gaseous HfF2I2 was studied in ωB97X-D3(BJ), where its molecular dipole moment equals 0.47 D. cubic CoAl (cobalt monoaluminide) (Pm-3m) (under [221] uniaxial tensile stress) was studied in RPBE (remark: past the first instability in r2SCAN), where its true stress at 17.5% tensile strain equals 26.0 GPa, its true stress at 20% tensile strain equals 26.5 GPa, its true stress at 22.5% tensile strain equals 26.7 GPa, its true stress at 25% tensile strain equals 26.6 GPa, its true stress at 27.5% tensile strain equals 26.3 GPa and its true stress at 30% tensile strain equals 25.6 GPa. Within r²SCAN+rVV10, an F atom (in F4S; bonded to S, and to La of the surface; F-S 1.58 Å, F-surface La 3.00 Å) of reacted SF6 (split into F4S (on La) and 2 × F (on La)) on bare hexagonal La2O3(0001) (coverage 0.83 per nm²) (remark: other products may be lower) is found to have a height above the topmost non-hydrogen atom of the adsorbate-free surface of 2.5 Å. the elementary step Ru(PF3)5* → Ru(PF3)4* + PF3* on Ru(0001) in the presence of 1.9 preadsorbed PF3 per nm² (slab area 1.59 × 10⁻¹⁴ cm² per cell) was studied in harmonic transition-state theory on optB88-vdW//rev-vdW-DF2 (remark: the same calculation in rev-vdW-DF2 missed its lab check on clean surfaces' barriers; the saddle is mainly another motion than the bond's breaking; may be too fast, as any rise to the separated fragments isn't counted; further bonds break past the saddle), where its decadic logarithm of the forward rate coefficient in s⁻¹ at 200 °C equals 7.8, its decadic logarithm of the forward rate coefficient in s⁻¹ at 300 °C equals 8.3 and its decadic logarithm of the forward rate coefficient in s⁻¹ at 400 °C equals 8.7.